Calculated properties

POFCl2 (space group P21/c), at 8 GPa by r2SCAN+D4 -> volume per atom 16 A^3/atom
SiGeN₂ (space group Pmn2₁) by r²SCAN -> heat of formation -0.5 eV/atom
Ca₂CdIBr₅ (space group Cm), uniaxial [010] strain of +1.2% by rVV10 -> frequency of the lowest Γ-point optical mode (negative values denote imaginary frequencies) 30.52 cm-1
K₂TeBr₄I₂ (space group I4/m), -1.5% biaxial strain parallel to (001) by PBEsol -> frequency of the lowest Γ-point optical mode (negative values denote imaginary frequencies) 19.14 cm-1, ε∞ (isotropic average) 4.818, directionally averaged long-wavelength refractive index 2.195, linear birefringence (e-ray index minus o-ray index) 0.193
Na₂CdCl₄ (space group Cmmm) by r²SCAN -> volume per atom 25 A^3/atom
TaNbCo₂SiGe (space group I-4) by PBEsol -> electron effective mass 0.25 m_0
Sn₄HgPbS₂Te₄ (space group Cm) by PET-OMat-S (machine-learned potential) (remark: without LO-TO splitting) -> highest Γ-point phonon frequency 229 cm-1
Ti₂BP (space group P6₃/mmc) by PBEsol -> frequency of the lowest Γ-point optical mode (negative values denote imaginary frequencies) 159.5 cm-1, basal-plane ρe-ph at 300 K 15.91 μΩ cm, phonon-induced electrical resistivity in the c direction at 300 K 16.36 μΩ cm, λe-ph 0.207, mean free path of electrons at 300 K 11.84 nm
CaScAu2Ga2 (space group P-3m1) by HSE06 -> frequency of the lowest Γ-point optical mode (negative values denote imaginary frequencies) 64.72 cm-1
Sr₂CuO₃ (space group Immm) by optB88-vdW -> frequency of the lowest Γ-point optical mode (negative values denote imaginary frequencies) 118.8 cm-1
Li₂TaBiO₆ (space group R3) by PBEsol -> frequency of the lowest Γ-point optical mode (negative values denote imaginary frequencies) 155.5 cm-1, ε∞ (isotropic average) 6.093, directionally averaged long-wavelength refractive index 2.468, linear birefringence (e-ray index minus o-ray index) 0.114
Hf₅Ni₃ (space group P4/mmm) by PBEsol -> bulk modulus B0 146 GPa
Cd₂InAl₃O₈ (space group R-3m) by PET-OMat-S (machine-learned potential) -> shear modulus (VRH average) 65.86 GPa, E_Hill 172.6 GPa, elastic constant C11 239.9 GPa, elastic constant C12 87.86 GPa, elastic constant C13 99.23 GPa, elastic constant C33 330.0 GPa
Zn₃PCl₃ (space group Pm) by WC -> volume per atom 24 A^3/atom
PdIn2 (space group R-3m) by PET-MAD-S 1.6 (machine-learned potential) (remark: without LO-TO splitting) -> highest Γ-point phonon frequency 162 cm-1
Cu₂IrHg (space group P4/mmm) by HSE06 -> heat of formation 0.2 eV/atom